First-principles data

- hexagonal Ru7Mo3 [P-6m2, no. 187]: DFT (PBEsol) mass per unit volume 11.87 g cm⁻³, mean nearest-neighbour (NN) spacing 2.658 Å, lattice parameter a 2.723 Å, unit-cell edge length c 21.69 Å, average distance from the Mo site to its 12 nearest neighbors 2.713 Å
- orthorhombic Ta6VFe [Cmmm, no. 65]: DFT (r2SCAN) mass per unit volume 14.92 g cm⁻³, mean nearest-neighbour (NN) spacing 2.746 Å
- orthorhombic Ti3NbSi2 [Cmme, no. 67]: DFT (r2SCAN) mass per unit volume 5.178 g cm⁻³, mean nearest-neighbour (NN) spacing 2.582 Å, lattice parameter a 4.980 Å, lattice parameter b 8.668 Å, unit-cell edge length c 8.697 Å
- orthorhombic Ge2HfSiO8 [Pmmm, no. 47]: DFT (r2SCAN) mass per unit volume 6.785 g cm⁻³, mean nearest-neighbour (NN) spacing 1.862 Å, lattice parameter a 2.914 Å, lattice parameter b 6.285 Å, unit-cell edge length c 6.413 Å, average distance from the Hf site to its 6 nearest neighbors 2.019 Å
- Sr2CuSb [Fm-3m]: DFT (r2SCAN) mass per unit volume 4.959 g cm⁻³, mean nearest-neighbour (NN) spacing 3.397 Å, lattice parameter a 7.846 Å, average distance from the Cu site to its 8 nearest neighbors 3.397 Å
- tetragonal ordered Mg0.125Zn0.875S [I-42m, no. 121]: DFT (r2SCAN) mass per unit volume 3.850 g cm⁻³, mean nearest-neighbour (NN) spacing 2.341 Å, lattice parameter a 5.420 Å, unit-cell edge length c 21.68 Å, average distance from the S site to its 4 nearest neighbors 2.347 Å
- trigonal W3VS3Se5 [P3m1, no. 156]: rev-vdW-DF2 mass per unit volume 7.832 g cm⁻³, mean nearest-neighbour (NN) spacing 2.479 Å, lattice parameter a 3.256 Å, unit-cell edge length c 25.26 Å, average distance from the W site to its 6 nearest neighbors 2.520 Å
- hexagonal HgBeP [P63/mmc, no. 194]: DFT (r2SCAN) mass per unit volume 7.423 g cm⁻³, mean nearest-neighbour (NN) spacing 2.455 Å, lattice parameter a 3.660 Å, unit-cell edge length c 9.279 Å, average distance from the Hg site to its 12 nearest neighbors 3.138 Å
- hcp yttrium: DFT (PBEsol) mass per unit volume 4.707 g cm⁻³, mean nearest-neighbour (NN) spacing 3.484 Å, lattice parameter a 3.598 Å, unit-cell edge length c 5.594 Å, average distance from the Y site to its first coordination shell 3.484 Å; vs experimental value: density = 4.47 g/cm³, a = 3.67 Å (hexagonal)
- Sb2S3 [Fddd]: DFT (r2SCAN) mass per unit volume 4.120 g cm⁻³, mean nearest-neighbour (NN) spacing 2.606 Å, lattice parameter a 8.452 Å, lattice parameter b 11.00 Å, unit-cell edge length c 23.56 Å, average distance from the Sb site to its 6 nearest neighbors 2.784 Å; vs experimental value: Sb2S3 (stibnite, Pnma): density = 4.5 g/cm³ (specific gravity)
- triclinic AlTaO4 (aluminum tantalate) [P1, no. 1]: DFT (r2SCAN) mass per unit volume 7.373 g cm⁻³, mean nearest-neighbour (NN) spacing 1.882 Å, lattice parameter a 6.650 Å, lattice parameter b 6.725 Å, unit-cell edge length c 7.021 Å, average distance from the Al site to its 6 nearest neighbors 1.943 Å; vs experimental value: AlTaO4 (alumotantite, Pbcn): density = 7.47 g/cm³
- monoclinic RhCo2Pt2 [C2/m, no. 12]: DFT (r2SCAN) mass per unit volume 14.98 g cm⁻³, mean nearest-neighbour (NN) spacing 2.609 Å, lattice parameter a 8.405 Å, lattice parameter b 3.825 Å, unit-cell edge length c 5.949 Å, conventional unit cell angle β 134.9 degrees
- orthorhombic V5CdC2 [Immm, no. 71]: DFT (r2SCAN) mass per unit volume 6.807 g cm⁻³, mean nearest-neighbour (NN) spacing 2.171 Å, lattice parameter a 3.117 Å, lattice parameter b 5.518 Å, unit-cell edge length c 11.10 Å, average distance from the Cd site to its 12 nearest neighbors 2.819 Å
- monoclinic Mn2GeCl6 [C2/m, no. 12]: r2SCAN+rVV10 mass per unit volume 3.095 g cm⁻³, mean nearest-neighbour (NN) spacing 2.545 Å, lattice parameter a 15.85 Å, lattice parameter b 3.724 Å, unit-cell edge length c 7.301 Å, conventional unit cell angle β 100.2 degrees
- scheelite-type lead tungstate: DFT (PBEsol) mass per unit volume 8.499 g cm⁻³, mean nearest-neighbour (NN) spacing 1.932 Å, lattice parameter a 5.465 Å, unit-cell edge length c 11.91 Å, average distance from the Pb site to its 8 nearest neighbors 2.605 Å; vs experimental value: density = 8.46 g/cm³ (given as specific gravity), a = 5.44, c = 12.01 Å (tetragonal)
- monoclinic Pb2Sn2HgS5 [Cm, no. 8], Cm order with 62% unlike pairs: DFT (r2SCAN) mass per unit volume 6.466 g cm⁻³, mean nearest-neighbour (NN) spacing 2.629 Å, lattice parameter a 34.62 Å, lattice parameter b 4.189 Å, unit-cell edge length c 7.264 Å, conventional unit cell angle β 99.12 degrees